First-principles data

With one-shot HSE06 on r2SCAN+rVV10 orbitals and geometries, we obtain for a (-201)-cut slab of θ-Al2O3 (C2/m) with 10 cationic layers and vacuum on both sides (bare slab, Miller indices for a 11.8 × 2.9 × 5.6 Å cell) (remark: not checked against measurements; the k-mesh can miss a band edge) a bulk-referenced electron affinity (average of the two surfaces) of 2.64 eV.